First-principles data

## PdAuBi8 [C222, No. 21], (100) plane strained biaxially by -3%, remaining dimensions unchanged
TPSS results
near-Fermi-level density of states (DOS, window half-width ≈ 0.2 eV): 0.572 states/eV per atom

## ordered ZrS1.5Se0.5, two-dimensional crystal
HSE06 results
electron affinity (EA): 5.07 eV

## Mg3CdZn2O6 [P3m1, No. 156], +0.5% [11-20] uniaxial strain
SevenNet-l3i5 (machine-learned potential) results
cell volume per atom: 13.1 Å^3/atom

## AgIn [P-6m2, No. 187]
GGA-PBEsol results
cell volume per atom: 19.9 Å^3/atom